Computed values

Crystal  Symmetry  System  Theory  Remark  Average volume per atom [Å³/atom]
Cr$_{4}$In  I4/m  -  r2SCAN-L  not the ground state; doubtful  13.0
Pb2H2O2ClBr  P3m1  -  DFT-PBEsol  -  18.9
Pd$_{3}$S  Cmcm  -  DFT-PBEsol  -  15.2
Fe$_{3}$CoIn$_{4}$  P4/mmm  -  DFT-PBEsol  doubtful  15.2
Li$_{2}$RuIrNi$_{2}$Ga$_{2}$  P-4m2  1 + 1 superlattice  DFT-r2SCAN  -  12.1
Fe$_{3}$CuBi$_{2}$Sb$_{2}$Te$_{4}$  Pm  1 + 1 superlattice  SevenNet-0 (machine-learned potential)  not the ground state; doubtful: it relaxed to a cell whose proportions differ from the given one's by over 8%  31.1
Sr3MgSe2S2  P4mm  4 + 4 superlattice  PET-MAD-S 1.6 (machine-learned potential)  -  27.0
MgZn$_{3}$Hg$_{2}$Te$_{2}$Se$_{4}$  Cm  -  DFT-PBEsol  -  27.0
PdPtSi  P4/nmm  -  r2SCAN+rVV10  -  14.9
HfNbPt$_{2}$Si$_{2}$  Pmn2$_{1}$  -  DFT-r2SCAN  -  15.5
indium(I) selenide  R-3m  -  DFT-PBEsol  -  26.3
AgCuAuI$_{2}$Br$_{2}$  C2  1 + 1 superlattice  DFT-r2SCAN  -  30.8